Computed values

PET-OMat-S (machine-learned potential) predicts that Cd substituting for In in In2SnTe in I-42d (1 in 16) has an energy of substitution of 0.25 eV. LDA predicts that B substituting for Si (site 2 of 5) in SnSi4 in Cm (1 in 24) (remark: doubtful: it includes the strain energy of another functional's geometry) has an energy of substitution of 0.56 eV. PBEsol gives the (10-10) surface plane of Zr3PtCu2Al3 in P-62m, no. 189 (film 17.0 angstroms in thickness) a workfunction of 3.41 eV. HSEsol gives AlIn3O6 in Imm2, no. 44 an electron effective mass m* of 0.25 m_0.